First-principles data

crystal	space group	system	method	remark	result
orthorhombic perovskite PbZrO₃	No. 55	aluminum atom occupying a lead lattice site (Al_Pb), Wyckoff letter h, multiplicity 4, 8-fold coordinated by O, mean bond length 2.73 Å	r²SCAN	this charge state isn't settled	shortest Al–O bond length, q = 0 1.80 angstrom; magnitude of the Al displacement from its lattice site for defect charge 0 0.72 angstrom
Cu₂O	No. 224	aluminum interstitial (Alᵢ)	r²SCAN	this charge state isn't settled	shortest Al–O bond length, q = +3 1.80 angstrom; shortest Al–O bond length, q = +1 1.78 angstrom
alpha-quartz GeO₂	No. 152	aluminum interstitial (Alᵢ)	DD-RSH-CAM	this charge state isn't settled	shortest Al–O bond length, q = +3 1.81 angstrom; shortest Al–O bond length, q = +1 1.67 angstrom
tetragonal BaTiO₃	-	aluminum atom occupying a titanium lattice site (Al_Ti)	r²SCAN	the perfect host is probably unstable at 0 K	shortest Al–O bond length, q = +1 1.80 angstrom; magnitude of the Al displacement from its lattice site for defect charge +1 0.46 angstrom; shortest Al–O bond length, q = 0 1.92 angstrom; magnitude of the Al displacement from its lattice site for defect charge 0 0.19 angstrom
low quartz (SiO₂)	-	aluminum interstitial (Alᵢ)	r²SCAN	-	shortest Al–O bond length, q = +3 1.80 angstrom; shortest Al–O bond length, q = +1 1.68 angstrom; shortest Al–O bond length, q = -1 1.72 angstrom
cubic SrTiO₃	No. 221	aluminum atom occupying a titanium lattice site (Al_Ti)	DD-RSH-CAM	this charge state isn't settled	shortest Al–O bond length, q = +1 1.79 angstrom; magnitude of the Al displacement from its lattice site for defect charge +1 0.28 angstrom; shortest Al–O bond length, q = -1 1.94 angstrom; magnitude of the Al displacement from its lattice site for defect charge -1 0.00 angstrom
baddeleyite-type HfO₂	-	aluminum interstitial (Alᵢ)	DD-RSH-CAM	this charge state isn't settled	shortest Al–O bond length, q = +3 1.76 angstrom; shortest Al–O bond length, q = +1 1.75 angstrom; shortest Al–O bond length, q = -1 1.96 angstrom
cubic Y₂O₃	No. 206	aluminum atom occupying an yttrium lattice site (Al_Y), at the 8a Wyckoff position with 6 O nearest neighbours, average distance 2.28 Å	DD-RSH-CAM	this charge state isn't settled	shortest Al–O bond length, q = +4 1.73 angstrom; magnitude of the Al displacement from its lattice site for defect charge +4 0.78 angstrom; shortest Al–O bond length, q = +3 1.76 angstrom; magnitude of the Al displacement from its lattice site for defect charge +3 0.66 angstrom; shortest Al–O bond length, q = +2 1.77 angstrom; magnitude of the Al displacement from its lattice site for defect charge +2 0.64 angstrom
WO₃	No. 14	aluminum atom occupying a tungsten lattice site (Al_W)	HSE	this charge state isn't settled	shortest Al–O bond length, q = 0 1.75 angstrom; magnitude of the Al displacement from its lattice site for defect charge 0 0.52 angstrom; shortest Al–O bond length, q = -3 1.84 angstrom; magnitude of the Al displacement from its lattice site for defect charge -3 0.07 angstrom
bixbyite In₂O₃	No. 206	aluminum atom occupying an indium lattice site (Al_In), at the 8a Wyckoff position with 6 O nearest neighbours, average distance 2.18 Å	HSE	-	shortest Al–O bond length, q = +2 1.85 angstrom; magnitude of the Al displacement from its lattice site for defect charge +2 0.22 angstrom; shortest Al–O bond length, q = 0 1.99 angstrom; magnitude of the Al displacement from its lattice site for defect charge 0 0.00 angstrom
hafnon (HfSiO₄)	-	aluminum atom occupying a hafnium lattice site (Al_Hf)	r²SCAN	-	shortest Al–O bond length, q = +1 1.88 angstrom; magnitude of the Al displacement from its lattice site for defect charge +1 0.44 angstrom; shortest Al–O bond length, q = 0 1.91 angstrom; magnitude of the Al displacement from its lattice site for defect charge 0 0.33 angstrom
ferroelectric LiTaO₃	-	aluminum atom occupying a tantalum lattice site (Al_Ta)	HSE	this charge state isn't settled	shortest Al–O bond length, q = +1 1.77 angstrom; magnitude of the Al displacement from its lattice site for defect charge +1 0.51 angstrom; shortest Al–O bond length, q = -2 1.89 angstrom; magnitude of the Al displacement from its lattice site for defect charge -2 0.02 angstrom
Dy2O3	Ia-3	Al on Dy's site, on the 8a site with 6 O neighbours at a mean 2.28 Å	r²SCAN	-	shortest Al–O bond length, q = +3 1.77 angstrom; magnitude of the Al displacement from its lattice site for defect charge +3 0.63 angstrom; shortest Al–O bond length, q = +1 1.93 angstrom; magnitude of the Al displacement from its lattice site for defect charge +1 0.14 angstrom
rutile TiO2	P42/mnm	Al on Ti's site	r²SCAN	this charge state isn't settled	shortest Al–O bond length, q = +1 1.80 angstrom; magnitude of the Al displacement from its lattice site for defect charge +1 0.23 angstrom
B-Nb₂O₅	No. 15	aluminum atom occupying a niobium lattice site (Al_Nb)	r²SCAN	-	shortest Al–O bond length, q = 0 1.79 angstrom; magnitude of the Al displacement from its lattice site for defect charge 0 0.16 angstrom; shortest Al–O bond length, q = -1 1.84 angstrom; magnitude of the Al displacement from its lattice site for defect charge -1 0.23 angstrom; shortest Al–O bond length, q = -2 1.85 angstrom; magnitude of the Al displacement from its lattice site for defect charge -2 0.18 angstrom
wurtzite ZnO	P63mc	interstitial Al	r²SCAN	-	shortest Al–O bond length, q = +3 1.75 angstrom
MgO	Fm-3m	interstitial Al	r²SCAN	-	shortest Al–O bond length, q = +3 1.71 angstrom; shortest Al–O bond length, q = +1 1.80 angstrom
ferroelectric LiNbO3	R3c	Al on Nb's site	DD-RSH-CAM	this charge state isn't settled	shortest Al–O bond length, q = +4 1.76 angstrom; magnitude of the Al displacement from its lattice site for defect charge +4 0.49 angstrom; shortest Al–O bond length, q = +3 1.73 angstrom; magnitude of the Al displacement from its lattice site for defect charge +3 0.77 angstrom; shortest Al–O bond length, q = +1 1.76 angstrom; magnitude of the Al displacement from its lattice site for defect charge +1 0.59 angstrom
macedonite (PbTiO₃)	-	aluminum atom occupying a titanium lattice site (Al_Ti)	r²SCAN	this charge state isn't settled	shortest Al–O bond length, q = +1 1.83 angstrom; magnitude of the Al displacement from its lattice site for defect charge +1 0.11 angstrom
Si₂ON₂	No. 36	aluminum interstitial (Alᵢ)	HSE	-	shortest Al–O bond length, q = +3 2.03 angstrom; shortest Al–O bond length, q = +2 2.01 angstrom; shortest Al–O bond length, q = +1 2.17 angstrom; shortest Al–O bond length, q = -2 1.73 angstrom; shortest Al–O bond length, q = -3 1.74 angstrom
tetragonal SnO	-	aluminum atom occupying a tin lattice site (Al_Sn)	DD-RSH-CAM	-	shortest Al–O bond length, q = +1 1.81 angstrom; magnitude of the Al displacement from its lattice site for defect charge +1 0.93 angstrom
Pb₂ZrTiO₆	No. 160	aluminum interstitial (Alᵢ)	DD-RSH-CAM	this charge state isn't settled	shortest Al–O bond length, q = +3 1.80 angstrom; shortest Al–O bond length, q = +2 1.79 angstrom; shortest Al–O bond length, q = +1 1.83 angstrom
rutile SnO₂	No. 136	aluminum atom occupying a tin lattice site (Al_Sn)	DD-RSH-CAM	-	shortest Al–O bond length, q = +2 1.78 angstrom; magnitude of the Al displacement from its lattice site for defect charge +2 0.37 angstrom; shortest Al–O bond length, q = 0 1.86 angstrom; magnitude of the Al displacement from its lattice site for defect charge 0 0.18 angstrom; shortest Al–O bond length, q = -1 1.97 angstrom; magnitude of the Al displacement from its lattice site for defect charge -1 0.00 angstrom
ZrSiO₄	No. 141	aluminum atom occupying a zirconium lattice site (Al_Zr)	HSE	-	shortest Al–O bond length, q = +1 1.86 angstrom; magnitude of the Al displacement from its lattice site for defect charge +1 0.47 angstrom; shortest Al–O bond length, q = -1 1.97 angstrom; magnitude of the Al displacement from its lattice site for defect charge -1 0.30 angstrom
beta-Ga₂O₃	No. 12	aluminum atom occupying a gallium lattice site (Al_Ga), 4i Wyckoff site, 4 O neighbours, mean distance 1.85 Å	r²SCAN	this charge state isn't settled	shortest Al–O bond length, q = +1 1.74 angstrom; magnitude of the Al displacement from its lattice site for defect charge +1 0.16 angstrom
ZnInGaO₄	No. 160	aluminum interstitial (Alᵢ)	r²SCAN	the guest may have taken a host atom's site	shortest Al–O bond length, q = +3 1.76 angstrom
HfZrO₄	No. 65	aluminum atom occupying a hafnium lattice site (Al_Hf)	DD-RSH-CAM	this charge state isn't settled	shortest Al–O bond length, q = +3 1.72 angstrom; magnitude of the Al displacement from its lattice site for defect charge +3 0.57 angstrom; shortest Al–O bond length, q = +2 1.80 angstrom; magnitude of the Al displacement from its lattice site for defect charge +2 0.33 angstrom; shortest Al–O bond length, q = 0 1.90 angstrom; magnitude of the Al displacement from its lattice site for defect charge 0 0.12 angstrom